Al1 Ni1 (space group Pm-3m), atomic Cl_ads on the (110) face, unreconstructed, with the step along [1-11], on the vicinal (5 4 -1) surface with terraces 10.5 Å wide, one Cl per 9.9 Å of step, with Cl in the terrace's middle, bonded to 1 Ni of the terrace and 2 Al of the terrace
functional: DFT (PBEsol)
remark: not checked against measurements; on a coarse k-mesh; may be a saddle
site energy referenced to the most favourable position at the centre of the terrace: 0.08 eV

ScAl7N8 (space group Cm), Sr on Sc's site, an ordered alloy
functional: hybrid DFT (HSE06)
remark: the host's gap may be too narrow; not checked against measurements
E(0/−) - E_VBM: 1.64 eV
E_CBM - E(0/−): 3.71 eV

B_Si near the Si4O5N2/Si(001) interface, 7.7 Å into the Si from interface 1
functional: hybrid DFT (HSE06)
remark: one site in one model; shallow levels aren't counted
thermodynamically stable charge state across the entire band gap of Si: -1 e

N1 W2 (space group I41/amd), single additional Al atom, having taken the site of one N, which it pushed off
functional: DFT (r2SCAN)
q_Bader(Al): 1.63 e
μ(Al): 0 Bohr magnetons
trace of the relaxation volume tensor: 21.2 Å3
nearest Al–W separation: 2.29 Å
nearest Al–N separation: 2.70 Å

intermediate of the gas-phase protolysis Ru(dmpd)2 + HI → Ru(dmpd)I + Hdmpd, singlet, whose only reacting bonds are the old Ru-C and the new H-C; Hdmpd: 2,4-dimethyl-1,3-pentadiene, dmpd: 2,4-dimethylpentadienyl
functional: ωB97X-D3(BJ)
d(Ru–C) for the bond broken by the reaction: 2.15 Å
Mayer bond order of the reaction's scissile Ru–C bond: 2.32
d(H–I) for the bond broken by the reaction: 2.63 Å
Mayer bond order of the reaction's scissile H–I bond: 0.18
Ru–I distance (bond formed in the reaction): 4.06 Å
Ru-I Mayer bond order (bond formed by the reaction): 0.10

In-Ga-Zn oxide (amorphous, 2:1:3 metal atomic ratio), O atom (bonded to 1 In and 3 Zn; to 2 In and 2 Zn without the defect; 2.49 Å from the defect) at interstitial H (charge -1; as H on metal; nearest metals Zn at 1.7 Å, In at 1.8 Å, Zn at 2.7 Å, Zn at 2.8 Å and Zn at 3.0 Å)
functional: DFT (r2SCAN)
remark: not checked against measurements; a learned potential made the glass; usually not the lowest form at this charge; includes a lasting rearrangement of the glass; without the cell's charged background, about 0.2 eV higher per unit of positive charge; with the core hole its sign may differ
ΔE_B(O 1s, initial state) with respect to the pristine-film O average: -0.33 eV
initial-state O 1s core-level binding energy shift relative to the same atom in the defect-free structure: -0.14 eV

Zn on Si's site near the interface of amorphous SiO2 on amorphous InGaZnO4, 1.0 Å into the amorphous SiO2 from interface 1, at a site bonded to 4 O
functional: DFT (r2SCAN)
remark: one site in one model; a metastable level in HSE06; includes a wider rearrangement of the stack; involves a charge at which the stack's own anions bond to each other; not converged with the cell's size; the same calculation in HSE06 missed its lab check
defect level (+1/0) above E_V of a-InGaZnO4: 1.17 eV

bare (111)-oriented silver surface, ordered monolayer of the carboxylic acid C7HF5O2 (R-COOH → RCOO* + ½ H2, R = pentafluorophenyl), 2.78 molecules per nm², 1 per cell
functional: rev-vdW-DF2
remark: not checked against measurements
reaction energy per molecule relative to the uncoated surface and gas-phase molecules (negative = favorable): -0.60 eV
grafting energy per unit area from the vapour onto the ungrafted surface (negative = favourable): -1.7 eV/nm²
substrate workfunction (WF) before SAM deposition: 4.77 eV

Mg1 O1, Al–Ti defect pair (Al_{Mg}–Ti_{Mg}), charge +1, spin 1, about C2v symmetry, nucleus: Mg with 6 O at 2.09 to 2.30 Å, 2.98 Å from the atom with the most spin, mean of 2 alike
functional: DD-PBE0 on HSE06 geometries
remark: the isotropic part lacks core polarization
A_iso(²⁵Mg): 0.37 MHz
anisotropic ²⁵Mg hyperfine coupling constant b (A∥ = a + 2b): -0.20 MHz

Ir(111) with no preadsorbed species, band of the C-C stretch of CH bonded to two C and Ru (mixed with the bend of CH bonded to two C and Ru; the lower in wavenumber of 2 such; 5 modes per cell) at the reacting site after the step Ru(EtCp)2 → C14H17Ru* + H* (Ru(EtCp)2 dissociates at a C-H bond of an ethyl's CH3), 1.0 nm² cell
functional: r2SCAN+rVV10
remark: not checked against measurements; the product may have lower forms
IR intensity per cell from the dynamic dipole normal to the surface: 0.8 km/mol

bare W(110), Co atom (bonded to 7 C, and to W of the surface) of intact adsorbed CoCp(CO)2, coverage 0.88 per nm²
functional: RPBE ΔSCF on r2SCAN+rVV10 geometries
remark: not checked against measurements; at best metastable, as a reacted form is lower; less sure for a transition metal in a compound
core-level Co 2p3/2 binding-energy shift (relative to Co bonded to 7 C in gaseous CoCp(CO)2, after adding the adsorbate-free surface's work function): -2.38 eV

the aqueous cleavage of the Si-O bond of Si(CH3)(OH)2-OSi(OH)3 (a cluster model of a low-k organosilicate) by H2F3⁻, 3 further explicit waters, etchant at 1 mol/L, associative path
functional: ωB97M-V/C-PCM//B3LYP-D4
remark: this method missed its lab check
Gibbs energy of activation at 25 °C taken as the largest increase from the reactants or any preceding minimum: 68.1 kJ/mol
log10(k_Eyring/s⁻¹) per bond at 25 °C with 1 mol/L etchant: 0.9

CH3 adsorbed on Mo(321) precovered with 1.2 C6H6 per nm², 1.67 nm² cell
functional: r2SCAN+rVV10//rev-vdW-DF2
remark: the same calculation in rev-vdW-DF2 missed its lab check on clean surfaces
E_ad (negative = bound): -2.77 eV

α-cristobalite SiO2(101) with a single-silanol surface concentration of 4.9 × 10¹⁴ cm⁻², reaction O-H* + SiMe(OMe)3 + MeNH2 → O-SiMe(OMe)2* + MeOH + MeNH2 (first ligand exchange), 1.63 nm² cell
functional: r2SCAN+rVV10
new Si-O bond length in the product: 1.62 Å

Al/W co-doped tetragonal HfO2 (P42/nmc) with 6.25% Al and 3.12% W on the cation sites, stress-free, one quasi-random Hf29Al2WO64 cell
functional: DFT (LDA)
remark: the same calculation in r2SCAN+rVV10 missed its lab check; the tetragonal cell is distorted, and is tetragonal only on average
energy difference from the polar Pca2_1 phase, E − E(Pca2_1): 19.9 meV per formula unit

Ga1 N1, Cd–Li defect pair (Cd_{Ga}–Li_{i}), charge +1, spin 1/2, about Cs symmetry, nucleus: Li with 3 N at 1.97 Å, 5 Ga at 2.34 to 2.41 Å and 1 Cd at 2.40 Å, part of the defect, 3.95 Å from the atom with the most spin
functional: r2SCAN on HSE06 geometries
⁷Li isotropic hyperfine coupling constant: -0.43 MHz
⁷Li dipolar hyperfine coupling T (A∥ = a_iso + 2T): 0.14 MHz
C_Q(⁷Li): -0.23 MHz
spin-up minus spin-down electron count in the atom's Voronoi cell: -0.001 electrons